| formula | system | method | remark | result |
|---|---|---|---|---|
| amorphous In-Ga oxide (In:Ga = 1:1) | O atom (neighbours Ga at 1.90 Å (which has 4 O), Ga at 1.93 Å (4 O), Ga at 1.98 Å (5 O); 2.38 Å from the defect) at an O vacancy (charge 0; the missing O was bonded to 3 Ga; nearest metals Ga at 1.5 Å, Ga at 1.6 Å, Ga at 2.4 Å, In at 3.4 Å and Ga at 3.4 Å) | r²SCAN with half a core hole | such values missed their lab check; a learned potential made the glass | chemical shift of the O K absorption edge onset vs. the same atom with the defect absent -0.50 eV; E_centroid(with defect) − E_centroid(without defect) for the same atom's O K-edge absorption -0.30 eV |
| anatase-type TiO2 containing 1 interstitial H and 1 Ti-site Bi for every 16 formula units | min-energy config. found, stress = 0, SG Pm | r²SCAN+rVV10 | not checked against measurements | avg. bond distance for Ti 1.941 Å; Ti effective coordination number 5.7; avg. bond distance for Bi 2.267 Å; Bi effective coordination number 5.8; avg. bond distance for H 0.972 Å; H effective coordination number 1 |
| thermal ALD of W on W(110) from W(CO)6, then O2 | doses: 10 Pa for 2 s then 100 Pa for 10 s, with 5 s purges | a mean-field microkinetic model on r²SCAN+rVV10//rev-vdW-DF2 (worse than guessing on published processes) | this model missed its lab check; the growth of metal is probably false, as such processes give oxides; the model has no sink for the precursor's carbon, so any that stays limits growth; saturation is unsure, as dense layers rebuild the surface; no growth of W, with solid WO3 favoured; that may be false, as this functional puts deposition too far uphill | net growth per cycle (GPC) of W at 100 °C 0.00 atoms/nm² |
| the reactant complex of the gas-phase oxidative addition WCp2 + HF → WHCp2F | triplet | PW6B95-D3(BJ)//ωB97X-D3(BJ) | not checked against measurements; strong spin-orbit coupling is left out | enthalpy minus the summed enthalpies of the isolated reactants, all at 298 K -30.7 kJ/mol |
| bare (110) surface of GaAs | etch step *Ga + *AsH2 + HF(g) → *Ga-F + AsH3(g) (HF turning AsH2 into AsH3; once the site has reacted with 2 HF), 1.35 nm² slab model | HSE06-D3(BJ)//r²SCAN+rVV10 | not checked against measurements | reactant adsorption energy (negative if bound) -0.38 eV; ΣE(isolated products) − ΣE(isolated reactants) 0.56 eV; energy of the separated products relative to the separated reactants for the best site found 0.11 eV; reaction energy from separated reactants to adsorbed products -0.68 eV |
| clean Mo(110) | F atom (bonded to Ta, and to Mo of the surface; one of 3 alike) of intact adsorbed TaF5, coverage 0.89 × 10¹⁴ cm⁻² | r²SCAN ΔSCF on r²SCAN+rVV10 geometries | its lab check passed, but had no case like this; partly dissociated, with a bond stretched by over 18% | F 1s binding energy (referenced to the Fermi level, calibrated to one measured line) 684.95 eV |
| hydroxylated m-HfO2(-111) slab with 2.3 singly coordinated and 2.3 bridge-bonded OH groups per nm² of surface | I atom (in I3Si; bonded to Si; one of 2 alike) of reacted SiI4 (split into I3Si (on Hf and O) and I (on Hf)), coverage 0.76 × 10¹⁴ cm⁻² | HSE06 ΔSCF on r²SCAN+rVV10 geometries | its lab check passed, but had no case like this; other products may be lower | I 3d5/2 core-level binding energy (CLBE, from the surface's pre-adsorption vacuum level, aligned to one measured peak) 625.60 eV |
| amorphous In-Ga oxide (In:Ga = 1:2) | O atom (bonded to 2 In and 1 Ga; 3.01 Å from the defect) at an O vacancy (charge +2; the missing O was bonded to 2 In and 1 Ga; nearest metals In at 1.6 Å, Ga at 2.6 Å, In at 2.6 Å, Ga at 3.1 Å and Ga at 3.6 Å) | DFT-r2SCAN | not checked against measurements; a learned potential made the glass; includes a lasting rearrangement of the glass; without the cell's charged background, about 0.2 eV higher per unit of positive charge; with the core hole its sign may differ | initial-state oxygen 1s core-electron binding energy minus its mean value in the film without defects 0.24 eV; defect-induced initial-state shift in the O 1s binding energy of the same atom 0.17 eV |
| zinc-blende SiGe | vacancy–hydrogen complex (V_Ge–H_i), ordered compound, not a random alloy, M_tot(q = -1) = 0 μB, M_tot(q = -2) = 1 μB | DFT-r2SCAN | the same atoms are lower as another defect; the spin is unsure; such values missed their lab check | E_rel (q = -1, from the q = -2 geometry) 0.15 eV; Huang–Rhys factor in charge state -1, starting from the geometry of charge state -2 11; 1D effective phonon energy ħΩ, charge -1, -1/-2 CCD 13 meV; E_rel (q = -2, from the q = -1 geometry) 0.12 eV; Huang–Rhys factor in charge state -2, starting from the geometry of charge state -1 11; 1D effective phonon energy ħΩ, charge -2, -1/-2 CCD 11 meV |
| periclase (MgO) | V_Mg-mediated Be_Mg diffusion, path: the lowest for long-range travel, charge -2 | DFT-HSE06 | a rival form or path lies close; not checked against measurements | minimum eigenvalue of ΔP_ij = P_ij(saddle) − ⟨P_ij(ground state)⟩, averaged over orientations, P being the elastic dipole tensor (positive for expansion) -3.2 eV; intermediate principal value of the saddle-point elastic dipole tensor relative to the orientation-averaged ground state (positive = expansive) 2.5 eV; maximum eigenvalue of the elastic dipole difference P_saddle − ⟨P_gs⟩, with ⟨ ⟩ the average over orientations (positive = expansive) 14.9 eV |
| dissociation of Al(N(CH3)2)F* into Al(N(CH3)2)* and F* on Al/Ru-terminated RuAl(110) | - | r²SCAN+rVV10//rev-vdW-DF2 | this method puts whole depositions too far uphill; the slab's lower magnetic state isn't used | reaction energy for separately adsorbed reactants and products 1.03 eV |
| fourth transition state in the aqueous oxidation of the Si-Si bond of Si(SiH3)F2-SiH3 (a cluster model of silicon) by HO2⁻ | 1 further explicit water, etchant at 1 mol/L, multistep oxidation; at this point: 2 Si-O bonds form, Si-Si breaks, O-O breaks and H transfer | ωB97M-V/SMD//B3LYP-D4 | - | Wiberg bond order between the central Si and the leaving Si 0.67; IAO partial charge of the central Si 1.32 e; IAO charge q(Si) of the leaving atom 0.27 e |